Calculations on a C atom (in C3H9HfO3; bonded to 3 H and O; one of 3 alike) of the adsorbed product of the step O-H* + Hf(OMe)4 → O-Hf(OMe)3* + MeOH on α-cristobalite SiO₂(101) slab with single (Q3) silanols at a coverage of 4.9 nm⁻² (coverage 0.61 per nm²) with HSE06 ΔSCF on r²SCAN+rVV10 geometries (remark: not checked against measurements; the product may have lower forms) yield a C 1s binding energy shift relative to C bonded to 3 H and O in gas-phase Hf(OMe)4 of 0.03 eV.